{"formula": "clean W(110)", "case": "MoO2Br2 adsorbed, 1.13 nm² cell", "xc": "RPBE//r2SCAN+rVV10", "remark": "not checked against measurements; a lower, reacted state exists", "adsorption energy of the intact molecule, negative when bound [eV]": -3.12}
{"formula": "TiC (100), bare", "case": "reaction [C4H9S]* + Ru(EtCp)2 → EtCp* + [C4H9S]Ru(EtCp) (Ru(EtCp)2 = bis(ethylcyclopentadienyl)ruthenium) at a full inhibitor layer of butanethiol (bound by BuSH → C4H9S* + H*; 2.5 per nm²), 1.21 nm² cell, gas at 10 Pa", "xc": "transition-state theory on r2SCAN+rVV10", "remark": "not checked against measurements; from a constrained structure, not a true saddle; the separated products may be too high; with estimated vibrations", "log10 of the net rate per site in s⁻¹ at 150 °C, for this reaction in the absence of competing ones": -30.1, "log10 of the net rate per site in s⁻¹ at 250 °C, for this reaction in the absence of competing ones": -24.6, "log10 of the net rate per site in s⁻¹ at 350 °C, for this reaction in the absence of competing ones": -20.8}
{"formula": "methylated amorphous SiO2 with 2.8 Si-CH3/nm² and 1.4 OH/nm² (model of SiOCH)", "case": "reaction O-H* + Mn(iPr-amd)2 → O-Mn(iPr-amd)* + HiPr-amd (Mn(iPr-amd)2 = bis(N,N'-diisopropylacetamidinato)manganese), 1.45 nm² cell, gas at 10 Pa", "xc": "transition-state theory on r2SCAN+rVV10", "remark": "this method missed its lab check on sticking probabilities; an upper limit; no saddle was found; one patch of a glass that a learned potential made; the slab may have a lower form", "log10 of the reactive sticking probability at 250 °C": 0.0}
{"formula": "clean Cu(111)", "case": "reaction Ru(chd)(CO)3 → Ru(chd)(CO)2* + CO* (Ru(chd)(CO)3 = tricarbonyl(1,3-cyclohexadiene)ruthenium) at a full inhibitor layer of 3-hexyne (bound by hexyne → C6H9* + ½ H2; 2.7 per nm²), less one molecule per cell,, 1.48 nm² cell, gas at 10 Pa", "xc": "transition-state theory on optB88-vdW//r2SCAN+rVV10", "remark": "not checked against measurements; the inhibitors move aside, over an unknown barrier; with estimated vibrations", "Arrhenius activation energy at 250 °C, relative to the adsorbed state [eV]": 0.68, "log k (base 10, k in s⁻¹) for the surface reaction from the adsorbed state at 250 °C": 6.0, "log10(k_rev/s⁻¹) at 250 °C": 6.2, "log10(r_fwd / s⁻¹) per site at 250 °C, reverse reaction neglected": 0.6}
{"formula": "hydroxylated m-HfO2(-111) (2.3 terminal OH/nm², 2.3 bridging OH/nm²)", "case": "reaction O-[C3H9Si]* + Ru(EtCp)2 → O-Ru(EtCp)* + [C3H9Si]EtCp (Ru(EtCp)2 = bis(ethylcyclopentadienyl)ruthenium) at a full inhibitor layer of (dimethylamino)trimethylsilane (bound by SiMe3(NMe2) + H* → SiC3H9* + C2H7N; 3.1 per nm²), 1.31 nm² cell", "xc": "optB88-vdW//r2SCAN+rVV10", "remark": "not checked against measurements; crowded by its periodic images; from a constrained structure, not a true saddle", "activation energy E_a referenced to the adsorbed state [eV]": 6.00}
{"formula": "amorphous MoO3, OH coverage 4.1 nm⁻² (native MoOx model)", "case": "tricarbonyl(trimethylenemethane)ruthenium adsorbed on a full inhibitor layer of aniline (bound by aniline + OH* → C6H6N* + H2O; 2.7 per nm²), less one molecule per cell,, 1.46 nm² cell", "xc": "transition-state theory on HSE06-D3(BJ)//r2SCAN+rVV10", "remark": "not checked against measurements; one patch of a glass that a learned potential made; with estimated vibrations", "Arrhenius activation energy of molecular desorption at 250 °C [eV]": 0.98, "base-10 logarithm of the rate constant for desorption of the intact molecule in s⁻¹ at 150 °C": 5.9, "base-10 logarithm of the rate constant for desorption of the intact molecule in s⁻¹ at 250 °C": 8.1, "base-10 logarithm of the rate constant for desorption of the intact molecule in s⁻¹ at 350 °C": 9.6}
{"formula": "TiN(111), with a full layer of O in the places of the next N, and H on one O in three, carrying the product of O-H* + Ru(acac)2(CO)2 → O-Ru(acac)(CO)2* + Hacac", "case": "reaction Ru(acac)(CO)2* + H2 → RuH(CO)2* + Hacac, 1.62 nm² cell", "xc": "r2SCAN+rVV10", "remark": "the precursor's own reaction is doubtful", "d_TS(H–O) of the bond formed in the reaction [Å]": 1.25, "d_TS(Ru–H) of the bond formed in the reaction [Å]": 1.68, "H-H distance at the transition state, for a bond that the reaction breaks [Å]": 1.11, "shorter of the two scissile ruthenium–oxygen bond distances at the transition state [Å]": 2.10, "longer of the two scissile Ru–O bond lengths in the TS geometry [Å]": 2.30, "lower limit on the imaginary-mode wavenumber at the TS [cm-1]": 1323}
{"formula": "a-Si3N4 slab terminated by NH2 (4.3 nm⁻²) and NH (4.3 nm⁻²)", "case": "reaction N-[C6H12BO2]* + Ru(EtCp)2 → N-Ru(EtCp)* + [C6H12BO2]EtCp (Ru(EtCp)2 = bis(ethylcyclopentadienyl)ruthenium) at a full inhibitor layer of pinacolborane (bound by HBpin + H* → BC6H12O2* + H2; 1.7 per nm²), less one molecule per cell,, 1.16 nm² cell, gas at 10 Pa", "xc": "transition-state theory on rev-vdW-DF2//r2SCAN+rVV10", "remark": "not checked against measurements; from a constrained structure, not a true saddle; its edge-sharing tetrahedra may be unusually reactive; one patch of a glass that a learned potential made; the slab has a lower form; with estimated vibrations", "log k (base 10, k in s⁻¹) for the surface reaction from the adsorbed state at 250 °C": -44.6}